CdPb3TeSe3 (Cm), on the lattice of Pb3GeTeSe3; DFT (PBE); density of states within about 0.2 eV of the Fermi level 0.031 states/eV per atom
OsO3 (Pm-3m); r2SCAN meta-GGA (remark: doubtful); density of states within about 0.2 eV of the Fermi level 0.358 states/eV per atom